First-principles data

formula, space group, case, method, remark, result
TiVGe, Pnma, "(100) surface, 9.9 Å film", r2SCAN, "doubtful: the cells may be in different spin or electronic states, so their differences needn't come from the stated change", E_vac − EF 3.2 eV
Cd1 Mg2 Se5 Zn2, I-4m2, "(100)-oriented surface, 4.1 Å slab", PBEsol+D3, doubtful: it includes the strain energy of another functional's geometry, surface energy γ 0.6 J/m²
Co1 Mn1 Ni3 Pd3, P4mm, -, r2SCAN, -, D(E) averaged from about 0.4 eV below to about 0.4 eV above EF 0.762 states/eV per atom; spin polarization near the Fermi level -58.29 %; largest atomic spin magnetic moment 3.862 μB
Au1 Cr1 Se4, P2/m, "neutral Au-on-Se antisite (next to 2 Cr and 1 Se), relative to the pure elements, supercell of 24 atoms", SevenNet-0 (machine-learned potential), -, E_form 0.9 eV
Hf4Sb2AsP, P-3m1, "(11-20) surface, 7.6 Å film", r2SCAN, -, E_vac − EF 4.1 eV
delafossite CuGaO2, -, "Ga-site Ru, 14.3% Ru doping", HSE06, -, a 3.009 angstrom; unit-cell parameter c 17.12 angstrom; mean distance between the dopant and its 6 nearest neighbours 2.052 angstrom; ΔV_atom/V_atom 1.388 %
Cu2 Hf1 Se4 Tl2, C2/m, "neutral Cu vacancy, relative to the pure elements, supercell of 27 atoms", r2SCAN+rVV10, doubtful: it includes the strain energy of another functional's geometry, E_form 0.5 eV
chalcopyrite CuBSe2, I-42d, -, DD-PBE0, -, theoretical width of the largest electronic gap close to EF 2.175 eV; theoretical gap between the highest occupied and lowest unoccupied levels 2.175 eV
Mo1 Ni6 Zn1, P4/mmm, -, r2SCAN, -, D(E) averaged from about 0.4 eV below to about 0.4 eV above EF 0.648 states/eV per atom
I1 Mo3 S3, R-3, -, LDA, -, D(E) averaged from about 0.4 eV below to about 0.4 eV above EF 0.577 states/eV per atom
Fe1 Ni2 Rh8 Ru1, Cm, -, PBEsol, -, mean atomic volume 13 Å³/atom
Pb1 S2, -, "slab cut parallel to the (010) plane, thickness ≈ 10 Å, Mn substituted for the outermost Pb", LDA, -, D(E) averaged from about 0.2 eV below to about 0.2 eV above EF 0.301 states/eV per atom; spin polarization near the Fermi level -21.49 %; largest atomic spin magnetic moment 4.155 μB